Cu2Ag3(101) surface [P4/nmm] (d_slab = 11.2 Å) was studied in DFT-PBEsol, where its work function φ equals 4.4 eV.